{"formula": "Cs3KLi2Sb2", "sg": "Pm", "xc": "PET-MAD-S 1.6 (machine-learned potential)", "VRH shear modulus G [GPa]": 7.06, "Young's modulus (Voigt–Reuss–Hill average) [GPa]": 17.99, "ω_max(Γ) of the simulation cell [cm⁻¹]": 452.6, "K2LiSb–Cs2LiSb mixing energy (Cmcm endmembers as reference) [meV/atom]": 6.490, "VRH Poisson's ratio": 0.274, "polycrystalline longitudinal sound velocity [km/s]": 2.551}
{"formula": "MgBeGe2P3Sb", "sg": "P1", "xc": "SevenNet-l3i5 (machine-learned potential)", "VRH shear modulus G [GPa]": 22.52, "Young's modulus (Voigt–Reuss–Hill average) [GPa]": 60.10, "ω_max(Γ) of the simulation cell [cm⁻¹]": 552.7, "Be2Ge2P3Sb–Mg2Ge2P3Sb mixing energy (C2 endmembers as reference) [meV/atom]": 35.85, "VRH Poisson's ratio": 0.335, "polycrystalline longitudinal sound velocity [km/s]": 4.928}
{"formula": "TaNb2Si6", "sg": "C222", "xc": "PET-OMat-S (machine-learned potential)", "VRH shear modulus G [GPa]": 126.3, "Young's modulus (Voigt–Reuss–Hill average) [GPa]": 305.4, "VRH Poisson's ratio": 0.209, "polycrystalline longitudinal sound velocity [km/s]": 7.166, "speed of sound (shear waves, polycrystal) [km/s]": 4.345, "Debye temperature (elastic) [K]": 582.7}
{"formula": "RuCu8Al3", "sg": "P3m1", "xc": "MACE-MPA-0 (machine-learned potential)", "VRH shear modulus G [GPa]": 38.34, "Young's modulus (Voigt–Reuss–Hill average) [GPa]": 105.5, "elastic constant C11 [GPa]": 249.9, "elastic constant C12 [GPa]": 103.2, "elastic constant C13 [GPa]": 72.95, "elastic constant C33 [GPa]": 273.8}
{"formula": "CoPd2PtSe6", "sg": "R-3", "xc": "PET-OMat-S (machine-learned potential)", "VRH shear modulus G [GPa]": 23.17, "Young's modulus (Voigt–Reuss–Hill average) [GPa]": 60.26, "elastic constant C11 [GPa]": 102.1, "elastic constant C12 [GPa]": 49.37, "elastic constant C13 [GPa]": 31.61, "elastic constant C33 [GPa]": 54.70}
{"formula": "MgHg2ZnTe4", "sg": "R3m", "xc": "PBEsol", "VRH shear modulus G [GPa]": 14.48, "Young's modulus (Voigt–Reuss–Hill average) [GPa]": 38.92, "elastic constant C11 [GPa]": 64.77, "elastic constant C12 [GPa]": 32.31, "elastic constant C13 [GPa]": 27.71, "elastic constant C33 [GPa]": 69.28}
{"formula": "Fe5Ni", "sg": "C2/m", "xc": "MACE-MPA-0 (machine-learned potential)", "remark": "not the ground state", "VRH shear modulus G [GPa]": 35.06, "Young's modulus (Voigt–Reuss–Hill average) [GPa]": 94.85, "VRH Poisson's ratio": 0.353, "polycrystalline longitudinal sound velocity [km/s]": 4.364, "speed of sound (shear waves, polycrystal) [km/s]": 2.081, "Debye temperature (elastic) [K]": 308.3}
{"formula": "Pt2AgSe3", "sg": "P-3m1", "xc": "PET-OMat-S+D3(BJ) (machine-learned potential)", "VRH shear modulus G [GPa]": 25.48, "Young's modulus (Voigt–Reuss–Hill average) [GPa]": 68.65, "elastic constant C11 [GPa]": 127.4, "elastic constant C12 [GPa]": 60.16, "elastic constant C13 [GPa]": 58.09, "elastic constant C33 [GPa]": 83.86}
{"formula": "Pd7Sn4Pb4", "sg": "Pm", "xc": "PET-MAD-S 1.6 (machine-learned potential)", "VRH shear modulus G [GPa]": 25.35, "Young's modulus (Voigt–Reuss–Hill average) [GPa]": 68.91, "ω_max(Γ) of the simulation cell [cm⁻¹]": 188.5, "Pd7Sn8–Pd7Pb8 mixing energy (P2/m endmembers as reference) [meV/atom]": 8.055, "VRH Poisson's ratio": 0.359, "polycrystalline longitudinal sound velocity [km/s]": 3.291}
{"formula": "K2Sc2TeSeS2", "sg": "Cm", "xc": "MACE-MPA-0 (machine-learned potential)", "VRH shear modulus G [GPa]": 21.56, "Young's modulus (Voigt–Reuss–Hill average) [GPa]": 53.49, "ω_max(Γ) of the simulation cell [cm⁻¹]": 278.6, "KScTeS–KScSeS mixing energy (C2/m endmembers as reference) [meV/atom]": 6.234, "VRH Poisson's ratio": 0.240, "polycrystalline longitudinal sound velocity [km/s]": 4.282}
{"formula": "YSiGeTaO8", "sg": "I-4m2", "xc": "MACE-MPA-0 (machine-learned potential)", "VRH shear modulus G [GPa]": 69.83, "Young's modulus (Voigt–Reuss–Hill average) [GPa]": 185.4, "elastic constant C11 [GPa]": 302.3, "elastic constant C12 [GPa]": 65.56, "elastic constant C13 [GPa]": 118.7, "elastic constant C33 [GPa]": 454.7}
{"formula": "LaLuO3 (lanthanum lutetium oxide)", "sg": "P-6m2", "xc": "MACE-MPA-0 (machine-learned potential)", "VRH shear modulus G [GPa]": 29.90, "Young's modulus (Voigt–Reuss–Hill average) [GPa]": 81.03, "elastic constant C11 [GPa]": 126.7, "elastic constant C12 [GPa]": 84.80, "elastic constant C13 [GPa]": 45.05, "elastic constant C33 [GPa]": 247.6}
{"formula": "FrK2As", "sg": "Fm-3m", "xc": "PET-MAD-S 1.6 (machine-learned potential)", "VRH shear modulus G [GPa]": 8.55, "Young's modulus (Voigt–Reuss–Hill average) [GPa]": 22.74, "elastic constant C11 [GPa]": 32.62, "elastic constant C12 [GPa]": 17.13, "elastic constant C44 [GPa]": 9.13, "VRH Poisson's ratio": 0.330}
{"formula": "W4Te3S5", "sg": "Cm", "xc": "r²SCAN+rVV10", "VRH shear modulus G [GPa]": 35.08, "Young's modulus (Voigt–Reuss–Hill average) [GPa]": 84.93, "WS2–WTe2 mixing energy (P63/mmc endmembers as reference) [meV/atom]": 28.61, "VRH Poisson's ratio": 0.211}
{"formula": "In4GaPAs4", "sg": "Cm", "xc": "PBEsol", "VRH shear modulus G [GPa]": 29.89, "Young's modulus (Voigt–Reuss–Hill average) [GPa]": 76.87, "VRH Poisson's ratio": 0.286, "empirical Vickers hardness estimate [GPa]": 4.513, "polycrystalline longitudinal sound velocity [km/s]": 4.297, "speed of sound (shear waves, polycrystal) [km/s]": 2.352}
{"formula": "NaBaSrO6At", "sg": "F-43m", "xc": "PBEsol", "VRH shear modulus G [GPa]": 24.60, "Young's modulus (Voigt–Reuss–Hill average) [GPa]": 67.14, "ω_max(Γ) of the simulation cell [cm⁻¹]": 701.1, "VRH Poisson's ratio": 0.365, "polycrystalline longitudinal sound velocity [km/s]": 4.293, "speed of sound (shear waves, polycrystal) [km/s]": 1.981}